Calculated properties

ZrSn4S6Se4 (space group P3m1), point defect N_S (site 4 of 6), on 1 of 18 sublattice sites by r2SCAN+D3(BJ) (remark: doubtful) → substitutional energy 3.06 eV
LiNb3O8 (space group Cmcm), point defect Pb_Li, on 1 of 4 sublattice sites by DFT (PBEsol) → substitutional energy 2.31 eV